Q: What does HSE give for a (110) slab of cubic LiScAuAl (F-43m, no. 216) (thickness t = 9.0 Å)?
A: The work function is 3.1 eV.

Q: What does HSE give for a (110) slab of L21 Ni<sub>2</sub>CuSb (thickness t = 6.3 Å)?
A: The calculated band gap is 0.0 eV.

Task: estimate the OFR2 result for Sb substituting for Al (site 1 of 2) in D022 TaAl3 (I4/mmm) (1 in 27).
Answer: density of states within about 0.4 eV of the Fermi level 0.264 states/eV per atom

Task: estimate the DD-RSH-CAM result for rhombohedral Cs<sub>4</sub>HgP<sub>2</sub> (R-3m, no. 166).
Answer: calculated widest gap near the Fermi level 1.917 eV and calculated gap between filled and empty levels 1.917 eV

Task: estimate the HSE result for LaTl2BiSe4 (P2/m).
Answer: calculated widest gap near the Fermi level 1.123 eV and calculated gap between filled and empty levels 1.123 eV

Task: estimate the rVV10 result for a sheet of rhombohedral silicon monophosphide (SiP) (R-3m, no. 166) (layer count 1).
Answer: ionization energy 6.0 eV

Task: estimate the HSE result for the (110) surface of Ti3MoCu2 (P4/mmm) (4.4 Å film).
Answer: work function 4.4 eV

Task: estimate the GGA-PBEsol result for the (0001) surface of Au3Sn3Bi (R-3) (12.1 Å film).
Answer: density of states within about 0.2 eV of the Fermi level 0.458 states/eV per atom

Task: estimate the WC result for a (010) slab of monoclinic InGeTe<sub>3</sub> (P2<sub>1</sub>/m, no. 11) (thickness t = 4.2 Å).
Answer: density of states within about 0.2 eV of the Fermi level 0.419 states/eV per atom

Q: What does TM give for trigonal La<sub>3</sub>O<sub>8</sub> (P-31m, no. 162)?
A: The density of states within about 0.4 eV of the Fermi level is 1.554 states/eV per atom.

Q: What does r²SCAN give for neutral interstitial Sr (Sr<sub>i</sub>) in tetragonal Sr<sub>2</sub>PtNi<sub>3</sub>Ge<sub>4</sub> (P-4m2, no. 115) (30-site supercell)?
A: The largest shift of a host atom is 1.377 Å.

Task: estimate the r2SCAN+rVV10 result for a neutral Fr vacancy defect (VFr) in cubic FrRbMnF<sub>6</sub> (F-43m, no. 216) (vs. pure elements, 36 atoms/cell) (remark: doubtful: it includes the strain energy of another functional's geometry).
Answer: formation energy 7.3 eV

Q: What does GGA-PBEsol give for Zn substituting for Nb (5-fold site) in gamma-Nb4N3 (I4/mmm) (1 in 20)?
A: The density of states within about 0.4 eV of the Fermi level is 0.403 states/eV per atom.

Task: estimate the PET-OMAD-S (machine-learned potential) result for a neutral Pd vacancy defect (VPd) (next to 12 Pd) in cubic Pd<sub>7</sub>Cu (Fm-3m, no. 225) (32-atom supercell, Pd-rich conditions).
Answer: formation energy 1.5 eV

Q: What does DD-RSH-CAM give for neutral interstitial K (K<sub>i</sub>) in trigonal KNaTeBr<sub>6</sub> (P312, no. 149) (27-site supercell)?
A: The calculated widest gap near the Fermi level is 2.014 eV, the net spin moment of the cell is 1 μB and the largest spin moment on one atom is 0.183 μB.

Task: estimate the DFT-LDA result for Mo-site Y (YMo) in monoclinic MoAl<sub>5</sub> (C2/c, no. 15) (1/6 substitution).
Answer: density of states within about 0.4 eV of the Fermi level 0.271 states/eV per atom

Q: What does HSE give for P substituting for N (next to 3 Hf and 3 Zr) in Hf3ZrC3N (Cm) (1 in 6)?
A: The density of states within about 0.4 eV of the Fermi level is 0.128 states/eV per atom.

Task: estimate the GGA-PBEsol result for Mg-site W (WMg) in antifluorite magnesium methanide (1/32 substitution) (remark: doubtful: the moment doesn't fit the electron count, so bands are partly filled on this k-mesh).
Answer: net spin moment of the cell 0.879 μB and largest spin moment on one atom 0.289 μB

Task: estimate the r2SCAN+D3(BJ)-ATM result for a sheet of orthorhombic indium sulphide (In<sub>2</sub>S<sub>3</sub>) (Cmc2<sub>1</sub>, no. 36) (layer count 1).
Answer: electron affinity 4.7 eV

Task: estimate the Hartree-Fock result for Ba2SrMg2As4 (C2/m) (remark: doubtful: it includes the strain energy of another functional's geometry).
Answer: energy of mixing from Ba3Mg2As4 and Sr3Mg2As4 in the C2/m structure -43.93 meV/atom

Task: estimate the r2SCAN+D3(BJ) result for the (11-20) surface of TiRhGe (P63/mmc) (8.6 Å film).
Answer: surface energy 2.2 J/m2

Q: What does r²SCAN give for a neutral Ga vacancy defect (VGa) in tetragonal Zn<sub>3</sub>GaO<sub>4</sub> (I-42m, no. 121) (32-site supercell)?
A: The density of states within about 0.4 eV of the Fermi level is 0.047 states/eV per atom.

Q: What does GGA-PBEsol give for Ba2SrLu4O9 (R3)?
A: The formation energy is -3.3 eV/atom.

Task: estimate the HSE result for a (110) slab of orthorhombic Bi<sub>2</sub>OSF<sub>2</sub> (Pmc2<sub>1</sub>, no. 26) (thickness t = 10.3 Å).
Answer: ionization energy 7.2 eV